Calculated properties

[rVV10] VPt3S3Se5 (Cm): DOS near EF (about ±0.4 eV) = 0.393 states/eV per atom, degree of spin polarisation around EF = 46.29 %, largest on-site spin moment = 1.114 μ_B
[BEEF-vdW] CdSn7O8 (P4mm), Au incorporated on the Sn sublattice (Au_Sn) (site 1 of 7), on 1 of 14 sublattice sites (remark: doubtful: the cells may differ in a second way, such as a distortion that only some of them made, so their differences needn't come from the stated change): DOS near EF (about ±0.4 eV) = 0.100 states/eV per atom
[r²SCAN+SOC] famatinite-type Cu3AsSe4, Na incorporated on the Cu sublattice (Na_Cu) (site 2 of 2), on 1 of 15 sublattice sites: DOS near EF (about ±0.4 eV) = 0.346 states/eV per atom
[PBEsol] Ti4Co3Pd (R-3m): DOS near EF (about ±0.4 eV) = 1.239 states/eV per atom, degree of spin polarisation around EF = 2.08 %, largest on-site spin moment = 0.566 μ_B
[HSE06] YMnCo4 (F-43m), Fe incorporated on the Mn sublattice (Fe_Mn), on 1 of 4 sublattice sites: DOS near EF (about ±0.4 eV) = 0.345 states/eV per atom, degree of spin polarisation around EF = 7.19 %, net spin magnetisation per cell = 42.52 μ_B, largest on-site spin moment = 4.278 μ_B
[PBEsol] Ba2YbReO6 (Fm-3m), neutral Yb-site vacancy (V_Yb), 40-atom supercell: DOS near EF (about ±0.4 eV) = 0.859 states/eV per atom
[LDA] Zr2Ir3In2 (R-3m): DOS near EF (about ±0.4 eV) = 0.369 states/eV per atom
[optB88-vdW] Ta2Ir2Au (P4/mbm): DOS near EF (about ±0.4 eV) = 0.607 states/eV per atom
[HSE06] Ni2CuAl4 (R3m), neutral Cu-on-Ni antisite defect (Cu_Ni) (next to 3 Al, 3 Cu and 6 Ni), 28-atom supercell: DOS near EF (about ±0.4 eV) = 0.306 states/eV per atom
[HSE06] PdNiIn4 (Fmmm), Mg incorporated on the In sublattice (Mg_In), on 1 of 16 sublattice sites: DOS near EF (about ±0.4 eV) = 0.342 states/eV per atom
[r²SCAN-L] VMo6 (R-3m): DOS near EF (about ±0.4 eV) = 0.567 states/eV per atom
[r²SCAN] Fe2PtPdSi2 (P4mm), Os incorporated on the Fe sublattice (Os_Fe), on 1 of 8 sublattice sites: DOS near EF (about ±0.4 eV) = 0.466 states/eV per atom, degree of spin polarisation around EF = -59.17 %, net spin magnetisation per cell = 15.66 μ_B, largest on-site spin moment = 2.502 μ_B
[PBEsol] Ir2Co5 (R-3m): DOS near EF (about ±0.4 eV) = 1.290 states/eV per atom, degree of spin polarisation around EF = -29.85 %, largest on-site spin moment = 1.756 μ_B
[WC] ZrTa4Nb3N8 (P3m1), C incorporated on the N sublattice (C_N) (site 7 of 8), 12.5% C doping: DOS near EF (about ±0.4 eV) = 0.297 states/eV per atom
[r²SCAN+D3(BJ)-ATM] Ag3Zn2Al6 (R-3m), Mg incorporated on the Zn sublattice (Mg_Zn), on 1 of 8 sublattice sites: DOS near EF (about ±0.4 eV) = 0.309 states/eV per atom
[r²SCAN] Ca3Pt4Zn7 (P-1), Mg incorporated on the Zn sublattice (Mg_Zn) (next to 3 Pt and 5 Zn), on 1 of 14 sublattice sites: DOS near EF (about ±0.4 eV) = 0.365 states/eV per atom
[HSE06] TaCo2Cu (P4/mmm), neutral Cu-on-Co antisite defect (Cu_Co), 32-atom supercell: DOS near EF (about ±0.4 eV) = 0.309 states/eV per atom
[r²SCAN+SOC] Hf2PbC (P63/mmc), N substituting for C, 1 in 8: DOS near EF (about ±0.4 eV) = 0.371 states/eV per atom
[vdW-DF-cx] ordered Ba0.5Sr0.5IrO3 (P3m1): DOS near EF (about ±0.4 eV) = 0.455 states/eV per atom
[r²SCAN] CoCrP2 (Pmc21), neutral O interstitial (O_i), 32-atom supercell: DOS near EF (about ±0.4 eV) = 0.424 states/eV per atom, degree of spin polarisation around EF = -10.57 %, net spin magnetisation per cell = 11.32 μ_B, largest on-site spin moment = 1.908 μ_B
[optB88-vdW] Ba2Zn4AlSn3 (P-4m2), neutral Sn vacancy (4-fold site), 30-atom cell: DOS near EF (about ±0.4 eV) = 0.335 states/eV per atom
[r²SCAN] Au4AgCu2Sn5 (P3m1), neutral Ag-on-Sn antisite defect (Ag_Sn) (site 5 of 5), 36-atom supercell: DOS near EF (about ±0.4 eV) = 0.355 states/eV per atom
[LDA] V6Ga2CN (C2/m): DOS near EF (about ±0.4 eV) = 0.744 states/eV per atom
[vdW-DF2] Ir8Pt (I4/mmm): DOS near EF (about ±0.4 eV) = 1.048 states/eV per atom